In3Pd2 (P-3m1) (biaxial ε∥ = +1.2%, (0001) plane) was studied in DFT-LDA, where its DOS near EF (about ±0.2 eV) equals 0.312 states/eV per atom.

Within GGA-PBEsol, PtRu9 (P-6m2) is found to have a DOS near EF (about ±0.2 eV) of 0.852 states/eV per atom.

epsilon-elemental iron (uniaxial strain ε = +1% along [1-100]) was studied in r2SCAN+rVV10, where its DOS near EF (about ±0.2 eV) equals 1.131 states/eV per atom, its average vF equals 3.771 10⁵ m/s, its energy relative to the unstrained structure equals 1.551 meV/atom and its σ (uniaxial, tension positive) equals 5.069 GPa.

V3Mo5 (Im-3m) was studied in HSE, where its DOS near EF (about ±0.2 eV) equals 0.386 states/eV per atom.

Sn4GeSiC2 (Pm) (+4.5% uniaxial strain along [100]) was studied in HSE, where its DOS near EF (about ±0.2 eV) equals 0.149 states/eV per atom.

Within LAK, NiIr2Mo3Si3 (P3m1) is found to have a DOS near EF (about ±0.2 eV) of 0.435 states/eV per atom.

MoZr2C2 (P-6m2) was studied in GGA-PBEsol, where its DOS near EF (about ±0.2 eV) equals 0.377 states/eV per atom.

TaZrSc6 (Pmm2) was studied in GGA-PBEsol, where its DOS near EF (about ±0.2 eV) equals 1.436 states/eV per atom.

Within WC, V2Ti2C3 (R3m) (pressure: 6 GPa) is found to have a DOS near EF (about ±0.2 eV) of 0.471 states/eV per atom.

VCoGe2 (P4/nmm) was studied in GGA-PBEsol, where its DOS near EF (about ±0.2 eV) equals 0.748 states/eV per atom, its polycrystalline shear modulus in the Voigt-Reuss-Hill approximation equals 91.16 GPa, its Young's modulus (Voigt–Reuss–Hill average) equals 230.1 GPa, its elastic modulus C11 equals 265.6 GPa, its elastic modulus C12 equals 134.5 GPa and its elastic modulus C13 equals 100.3 GPa.

Within GGA-PBEsol, CuAu3 (I4/mmm) is found to have a DOS near EF (about ±0.2 eV) of 0.269 states/eV per atom, an average vF of 11.39 10⁵ m/s, a polycrystalline shear modulus in the Voigt-Reuss-Hill approximation of 23.30 GPa, a Young's modulus (Voigt–Reuss–Hill average) of 66.89 GPa, an elastic modulus C11 of 185.8 GPa and an elastic modulus C12 of 178.4 GPa.

Within HSE, Mo2Ti2C3N (R-3m) (constrained to the Ti2Cr2C3N lattice) is found to have a DOS near EF (about ±0.2 eV) of 0.214 states/eV per atom.